DFT results

Within ωB97M-V/SMD//B3LYP-D4, the aqueous cleavage of the In-O bond of [In(OH)3-OSi(OH)3]⁻ (a cluster model of a silicate of In) by HCl (3 further explicit waters, etchant at 1 mol/L, its parts already together, a path on which the metal first binds the new group) (remark: this method missed its lab check; the metal has fewer neighbors than in many solids, so may react far more easily than its film; the metal may hold too few waters; ωB97M-V's barriers on metals are below measured ones; forms with a further bridge, which can be much lower, were left out) is found to have a continuum solvation contribution to ΔG‡ at 25 °C of 4.5 kJ mol⁻¹, a zero-point energy contribution to the Gibbs free energy of activation at 25 °C of -20.4 kJ mol⁻¹, a ΔH_therm contribution to ΔG‡(25 °C) of -3.4 kJ mol⁻¹ and an entropic barrier −TΔS‡ at 25 °C of 6.9 kJ mol⁻¹.